{"formula": "SrZnBi2", "sg": "I4/mmm", "case": "(118) slab", "xc": "r²SCAN", "workfunction [eV]": 3.49}
{"formula": "SrPd3Zn2", "sg": "P6/mmm", "case": "(20-21) slab", "xc": "r²SCAN", "workfunction [eV]": 3.59}